Calculated properties

compound; space group; system; method; remark; result
first intermediate in the aqueous cleavage of the Ga-O bond of Ga(OH)2(H2O)-OGa(OH)2(H2O) (a cluster model of Ga2O3) by H2O2 (keeping its O-O bond); -; "3 further explicit waters, etchant at 1 mol/L, a path on which the metal first binds the new group; at this point: with the bond whole and a new group other than water on the metal"; ωB97M-V/SMD//B3LYP-D4; -; "Wiberg bond order (WBO) of the gallium–oxygen bond to the leaving group 0.54; q_IAO(central Ga) 1.40 e; intrinsic atomic orbital (IAO) charge of the departing oxygen -0.83 e"
wurtzite GaN; P6_3mc; Ge replacing N, total magnetic moment 0 μB for q = +5 and 1 μB for q = +4, metastable configuration at q = +4; HISS; "it has rearranged away from the named sites; the same atoms are lower as another defect; one charge is never the lowest (negative U); an unsure charge correction; such values missed their lab check"; "relaxation energy in charge state +5, from the equilibrium geometry of charge state +4 1.46 eV; dimensionless Huang–Rhys coupling constant S for the defect relaxing in charge state +5 from its charge +4 geometry 46; accepting-mode phonon energy ħΩ for charge state +5, along the +5/+4 configuration coordinate 30 meV; relaxation energy in charge state +4, from the equilibrium geometry of charge state +5 1.57 eV; dimensionless Huang–Rhys coupling constant S for the defect relaxing in charge state +4 from its charge +5 geometry 48; accepting-mode phonon energy ħΩ for charge state +4, along the +5/+4 configuration coordinate 31 meV"
wurtzite ZnO; P63mc; La on Zn's site, charge +1, no free-carrier scattering, 1e20 defects/cm³, averaged over directions; HSE06 (partly with r²SCAN force constants) + T-matrix and Boltzmann transport; "the same calculation in r2SCAN missed its lab check on dopants that give free carriers; the defect's scattering is probably a little low"; "κ_L reduction at 300 K 47 %; defect-induced thermal resistivity at 300 K 16 m K/kW"
one Pd atom on a freestanding ML h-BN membrane with a tetra-vacancy (N site and its three nearest-neighbour sites empty); -; initial adsorption site, periodic layer of 68 atoms per supercell; r²SCAN+rVV10; -; "energy of the highest occupied state referenced to the atom-side vacuum level -5.89 eV; E_LUMO − E_vac (atom side) -5.38 eV"
monoclinic HfO2; -; interstitial H atom neighboring W replacing Hf, charge -1, C1 symmetry, local vibrational mode: the 2nd highest of 2, a bend or wag of H across its bond to W; r2SCAN; -; fraction of the mode's kinetic energy localized on the defect's H atom 0.96
amorphous MoO3, OH coverage 4.1 nm⁻² (native MoOx model); -; butanethiol adsorbed, in-plane cell area 1.46 nm²; transition-state theory on r²SCAN+rVV10; "not checked against measurements; one patch of a glass that a learned potential made"; "E_a(molecular desorption, 250 °C) in the Arrhenius rate law 0.78 eV; log10(A_des / s⁻¹) for molecular desorption at 250 °C 17.7; common logarithm of k_des in s⁻¹ for the molecularly adsorbed species leaving intact at 150 °C 8.4; common logarithm of k_des in s⁻¹ for the molecularly adsorbed species leaving intact at 250 °C 10.2; common logarithm of k_des in s⁻¹ for the molecularly adsorbed species leaving intact at 350 °C 11.4; common logarithm of k_des in s⁻¹ for the molecularly adsorbed species leaving intact at 450 °C 12.2"
solid-phase ZnCl2; -; framework structure, space group I-42d, 2 formula units per primitive cell; r²SCAN-D4//rev-vdW-DF2; "the same calculation in rev-vdW-DF2 missed its lab check on differences between like compounds; melting and decomposition are ignored"; "log10(p_vap/Pa) at 25 °C -11.7; log10(p_vap/Pa) at 250 °C -0.9; log10(p_vap/Pa) at 300 °C 0.3; log10(p_vap/Pa) at 350 °C 1.4; temperature giving 1 Torr saturation vapor pressure over the solid 666 K"
nitrogen vacancy near the interface of (0001)-oriented Al0.25Ga0.75N with Al2O3; -; z = 4.0 Å into the Al0.25Ga0.75N from interface 1, Al0.25Ga0.75N Ga face (0001) against Al2O3, coordinated by 2 Al and 2 Ga; HSE06; "one site in one model; this method missed its lab check"; one third of the trace of the 69Ga hyperfine tensor A, atom with the most spin, charge state +2 107.4 MHz
reactant complex of the gas-phase abstraction Pt(MeCp)(CH3)3 + NH2 → Pt(MeCp)(CH2)(CH3)2 + NH3; -; in the doublet electronic state; PBE0-D3(BJ)//ωB97X-D3(BJ); not checked against measurements; ΔH(298 K) relative to separated reactants -11.2 kJ mol⁻¹
amorphous indium gallium zinc oxide with an atomic ratio of In:Ga:Zn = 2:2:1; -; "Ga atom (bonded to 4 O; 3.28 Å from the defect) at interstitial H (charge -1; as H on metal; nearest metals In at 1.7 Å, Ga at 2.5 Å, Ga at 2.6 Å, Ga at 3.3 Å and Ga at 3.3 Å)"; HSE06 on r²SCAN geometries; "such values missed their lab check; a learned potential made the glass; the structure isn't a minimum in HSE06; usually not the lowest form at this charge"; ⁷¹Ga quadrupole coupling constant (C_Q) 18.7 MHz
amorphous ternary oxide containing gallium and zinc in a mole ratio of 1 to 1; -; O atom (neighbours Ga at 1.84 Å (which has 4 O), Zn at 1.98 Å (4 O), Zn at 2.04 Å (4 O), Zn at 2.21 Å (4 O)), sample 1, generated by quenching, no defect introduced; LAK ΔSCF on r²SCAN geometries; "not checked against measurements; a learned potential made the glass"; O 1s core-level shift (CLS) from the mean O binding energy in the pristine film 0.07 eV
the gas-phase dissociative ionization e⁻ + CF3CHFCF3 → CF3CHCF3⁺ (rearranged) + F + 2 e⁻; -; parent molecule: 1,1,1,2,3,3,3-heptafluoropropane; r²SCAN-D4//ωB97X-D3(BJ); -; 0 K thermochemical threshold energy 13.85 eV
4H-SiC; P6_3mc; Au replacing Si, 4H structure, defect on Si_h with net charge -1 and 2 unpaired electrons, carrier scattering not included, mean over crystal directions; PBEsol (partly with r²SCAN force constants) + T-matrix and Boltzmann transport; "the same calculation in r2SCAN missed its lab check on dopants that give free carriers; the defect's scattering is probably a little low; leaves out scattering by the defect's spin or reorientation; from a small supercell, whose images affect the defect strongly; rough, as its distortion may be an artifact of one k-point; the force constants are rough; sensitive to a small gap between the defect's levels"; "threshold defect concentration (10% decrease in lattice thermal conductivity κ_lat, 300 K) 9.1e+17 cm^-3; threshold defect concentration (50% decrease in lattice thermal conductivity κ_lat, 300 K) 1.8e+19 cm^-3"
isolated neutral O–Lu atom pair; -; energies in the center-of-mass system, classical scattering by the repulsive branch of the lowest state identified; scalar-relativistic r²SCAN; not checked against measurements; "diffusion cross-section Q⁽¹⁾ at E = 100 eV 2.67 Å²; diffusion cross-section Q⁽¹⁾ at E = 300 eV 1.69 Å²; diffusion cross-section Q⁽¹⁾ at E = 1000 eV 0.892 Å²; diffusion cross-section Q⁽¹⁾ at E = 3000 eV 0.435 Å²"
α-quartz SiO2; P3221; H on O's site; r²SCAN with HSE06 band edges; "such peaks were too low in GaN; this method missed its lab check on levels"; PL peak position for radiative hole capture by the 0 charge state 3.26 eV
aqueous [Fe(C2H3O2)(H2O)5]²⁺; -; "octahedral, sextet, ligand bound by 1 carboxyl O; ligand, in any protonation state: acetate"; B3LYP-D4/C-PCM with no outer waters; -; "bond length r(O-H) at the H bearing the most positive charge 0.973 Å; zero-point energy 456.9 kJ mol⁻¹; iron coordination number (CN) 6"
O vacancy in TiN(001)/m-ZrO2(010)/TiN(001); -; 2.0 Å from the outermost electrode layer at interface 1, site with 1 Ti + 2 Zr nearest neighbours, areal density 9.2×10¹³ cm⁻²; PBEsol; "one site in one model; the oxide holds a little charge at the Fermi level; only its sign was checked against measurements"; change in n-type Schottky barrier height, ΔSBH_n (positive with rising EWF) -0.05 eV
splitting of surface-bound IrF into adsorbed iridium and fluorine atoms on Ir(211); -; -; harmonic transition-state theory on optB88-vdW//rev-vdW-DF2; the same calculation in rev-vdW-DF2 missed its lab check on barriers; "log10 of the rate constant of the forward reaction in s⁻¹ at 200 °C 4.0; log10 of the rate constant of the forward reaction in s⁻¹ at 300 °C 5.5; log10 of the rate constant of the forward reaction in s⁻¹ at 400 °C 6.5; log₁₀(k_−1/s⁻¹), reverse step, per site with θ = 1 for each reacting adsorbate, T = 300 °C 9.2"
hydroxylated α-Al2O3(0001), with 15.3 bridging OH per nm²; -; band of the O-H stretch of hydrogen-bonded OH bonded to two Al (7 modes per cell), 1.4 nm² cell; r²SCAN+rVV10; such values missed their lab check in r2SCAN+rVV10; "harmonic wavenumber of the lowest mode in the band 3577 cm⁻¹; position of the band's highest-lying mode in the harmonic approximation 3590 cm⁻¹"
Y2Pt; Pnma; after r2SCAN structural relaxation, unit cell with b < a < c; PBEsol; -; "specific Sharvin conductance, (001) plane 0.352 ×10¹⁵ S/m²; specific Sharvin conductance, (100) plane 0.268 ×10¹⁵ S/m²; specific Sharvin conductance, (010) plane 0.457 ×10¹⁵ S/m²; specific Sharvin conductance, (110) plane 0.409 ×10¹⁵ S/m²; specific Sharvin conductance, (101) plane 0.298 ×10¹⁵ S/m²; specific Sharvin conductance, (011) plane 0.436 ×10¹⁵ S/m²"
amorphous In-Ga-Zn oxide (In:Ga:Zn = 5:1:6); -; O atom (bonded to 1 In and 3 Zn at 1.95 to 2.30 Å), defect-free, quenched sample 4; r2SCAN; "such values missed their lab check; a learned potential made the glass"; "oxygen-17 quadrupolar coupling C_Q -1.14 MHz; η_Q 0.88"
zinc-blende InAs; F-43m; Ge replacing As, defects of charge -1 at 1 × 10²⁰ cm⁻³, no scattering by free electrons or holes; HSE06 (partly with r²SCAN force constants) + T-matrix and Boltzmann transport; "the same calculation in r2SCAN missed its lab check on dopants that give free carriers; the change in the bonds probably reaches beyond the atoms calculated"; LTC at 300 K with the defect modelled solely by its mass difference ΔM 27.3 W/m·K
amorphous In2O3; -; "In atom (with a share of the trapped electrons; neighbours O at 2.06, 2.07, 2.19 and 2.23 Å; nearest metal In at 2.99 Å; 3.21 Å from the defect) at interstitial H (charge -1; as a hydroxyl; nearest metals In at 2.6 Å, In at 2.7 Å, In at 2.7 Å, In at 3.2 Å and In at 3.2 Å)"; r2SCAN; "a learned potential made the glass; it may ionize in a larger cell; metals trap two of the electrons, and in HSE06 such forms are almost never as stable as charge +1; includes a lasting rearrangement of the glass"; number of s electrons gained within the atom's sphere on introducing the defect 0.07
the reaction Al(C2H5)Cl* → Al(C2H5)* + Cl* on Al/Co-terminated CoAl(110); -; -; harmonic transition-state theory on r²SCAN+rVV10//rev-vdW-DF2; "the same calculation in rev-vdW-DF2 missed its lab check on barriers; the slab's lower magnetic state isn't used"; "log10 of the rate constant of the forward reaction in s⁻¹ at 200 °C 10.8; log10 of the rate constant of the forward reaction in s⁻¹ at 300 °C 11.1; log10 of the rate constant of the forward reaction in s⁻¹ at 400 °C 11.2; log₁₀(k_−1/s⁻¹), reverse step, per site with θ = 1 for each reacting adsorbate, T = 300 °C 8.9"